First-principles data

| compound | space group | system | theory | remark | result |
|---|---|---|---|---|---|
| monoclinic hafnia | P2₁/c, no. 14 | substitutional Lu on the Hf site (LuHf), spin-polarized, total moment 1 μB at charge state 0 and 0 μB at charge state -1 | DFT-HSE06 | the same atoms are lower as another defect; the host also self-traps holes; such energies were too low in their lab check | Franck-Condon photoionization energy for hole release from charge 0 1.73 eV |
| monoclinic ZrO2 | P21/c | Ge on Zr's site, net spin 0 μB at charge 0 and 1 μB at charge -1 | DD-r2SCAN | one charge is never the lowest (negative U); such values missed their lab check | E_opt (vertical), electron photoionization to the conduction band from charge -1 3.70 eV |
| wurtzite gallium nitride | P6₃mc, no. 186 | defect pair of a Ga monovacancy and substitutional As on the N site (VGa–AsN), spin-polarized, total moment 1 μB at charge state -2 and 0 μB at charge state -3 | DFT-HSE06 | such energies were too low in their lab check | E_opt (vertical), electron photoionization to the conduction band from charge -3 0.71 eV; vertical optical emission energy, defect to valence band, charge -3 before capture 2.51 eV |
| hexagonal lanthana | - | substitutional Mn on the La site (MnLa), spin-polarized, total moment 2 μB at charge state +4 and 1 μB at charge state +3 | HISS | the spin is unsure; may be a broken-symmetry spin state; the host also self-traps holes; such values missed their lab check | Franck-Condon photoionization energy for hole release from charge +4 2.19 eV |
| β-silicon nitride | - | substitutional Se on the N site (SeN), N site with Si coordination number 3 and average bond distance 1.74 Å, supercell moment 0 μB for charge +1, 1 μB for charge 0, metastable atomic arrangement for charge 0 | DFT-r2SCAN | one charge is never the lowest (negative U); such energies were too low in their lab check | E_opt (vertical), electron photoionization to the conduction band from charge 0 2.85 eV; vertical optical emission energy, defect to valence band, charge 0 before capture 2.13 eV |
| ordered Hf₀.₅Zr₀.₅O₂ | Pc, no. 7 | substitutional Mg on the Hf site (MgHf), spin-polarized, total moment 1 μB at charge state -1 and 0 μB at charge state -2 | DFT-r2SCAN | one charge is never the lowest (negative U); the host also self-traps holes; such energies were too low in their lab check | Franck-Condon photoionization energy for hole release from charge -1 1.58 eV |
| monoclinic gallium(III) oxide | - | substitutional Pt on the Ga site (PtGa), on Ga bonded to 6 O at 2.00 Å on average, magnetization 0 μB per cell at charge +1 and 1 μB per cell at charge 0 | HISS | such values missed their lab check | E_opt (vertical), electron photoionization to the conduction band from charge 0 3.06 eV |
| alpha-aluminum oxide | R3̄c, no. 167 | substitutional Sb on the Al site (SbAl), spin-polarized, total moment 0 μB at charge state 0 and 1 μB at charge state -1 | DFT-HSE06 | such energies were too low in their lab check | E_opt (vertical), electron photoionization to the conduction band from charge -1 3.03 eV; vertical optical emission energy, defect to valence band, charge -1 before capture 5.08 eV |
| diamond cubic Si | Fd-3m | S on Si's site next to interstitial H, net spin 0 μB at charge +1 and 1 μB at charge 0 | HISS | depends on the cell's size; such values missed their lab check | E_opt (vertical), electron photoionization to the conduction band from charge 0 0.06 eV; vertical optical emission energy, defect to valence band, charge 0 before capture 1.36 eV; Franck-Condon photoionization energy for hole release from charge +1 1.41 eV |
| low quartz (silica) | - | interstitial Fe atom (Feᵢ), spin state with total moment 3 μB for defect charge -1 and 2 μB for defect charge -2, metastable form of the defect at charge -2 | HISS | such values missed their lab check | E_opt (vertical), electron photoionization to the conduction band from charge -2 2.36 eV; vertical optical emission energy, defect to valence band, charge -2 before capture 6.62 eV |
| InGaZnO4 | P2/m | Al on Zn's site next to a vacancy of O, with its cations ordered, on the O site with 3 In + 1 Zn neighbours at a mean 2.12 Å, net spin 1 μB at charge +2 and 0 μB at charge +1, in a metastable form at charge +1 | DFT-r2SCAN | one charge is never the lowest (negative U); the pair isn't bound at some charges; such energies were too low in their lab check | E_opt (vertical), electron photoionization to the conduction band from charge +1 1.09 eV; vertical optical emission energy, defect to valence band, charge +1 before capture 0.70 eV |
| germanium-I | - | substitutional Ru impurity (RuGe), spin-polarized, total moment 0 μB at charge state 0 and 1 μB at charge state -1 | DD-r2SCAN | one charge would lose its carrier to a band; such values missed their lab check | E_opt (vertical), electron photoionization to the conduction band from charge -1 0.07 eV; vertical optical emission energy, defect to valence band, charge -1 before capture 0.63 eV |
| 4H-silicon carbide | P6₃mc, no. 186 | interstitial Si (Siᵢ), spin-polarized, total moment 1 μB at charge state -1 and 0 μB at charge state -2 | DD-r2SCAN | one charge is never the lowest (negative U); such values missed their lab check | E_opt (vertical), electron photoionization to the conduction band from charge -2 0.98 eV; vertical optical emission energy, defect to valence band, charge -2 before capture 2.52 eV |